Within rev-vdW-DF2, OH adsorbed on (111)-oriented rhodium after prior adsorption of 1.9 C₅H₅ groups per nm² (lateral cell area: 1.57 nm²) is found to have a nearest surface Rh distance from adsorbate O of 2.14 angstrom and an internal O-H bond length of the adsorbate of 0.98 angstrom.